DFT results

## amorphous InGaZnO4 of low density (4.75 g/cm³), In atom (bonded to 5 O; to 6 O without the defect; 2.33 Å from the defect) at an O vacancy holding two H (charge +2; as one H on metal and a hydroxyl; the missing O was bonded to 2 In and 1 Ga; nearest metals Ga at 1.7 Å, In at 2.0 Å, In at 2.3 Å, In at 3.6 Å and Zn at 4.6 Å)
r2SCAN results
remark: such values missed their lab check, which had only other elements; a learned potential made the glass
C_Q(¹¹⁵In): 267 MHz
asymmetry η_Q of the quadrupole coupling tensor: 0.74